Simulation summary

[GGA-PBEsol] Ta₇Ir in #200, neutral Ir on the Ta site (12-fold site), 32-atom host supercell: density of electronic states g(E) within roughly 0.4 eV on either side of the Fermi level = 0.757 states/eV per atom
[GGA-PBEsol] CuAlF₆ in #148, (112̄0) surface plane, 7.3 Å thick layer: surface energy per unit area = 0.66 J/m²
[r²SCAN] Cs₂ZnF₅ in #123 (remark: doubtful: the average over energy may be far from the value at the Fermi level itself, and can even change the other way): density of electronic states g(E) within roughly 0.4 eV on either side of the Fermi level = 0.530 states/eV per atom
[PET-OMat-S (machine-learned potential)] Pb₅Sn₂Se₂Te₅ in #8, Bi-on-Pb substitution (site 2 of 5), substitution level 1/15: ΔE_sub = 0.69 eV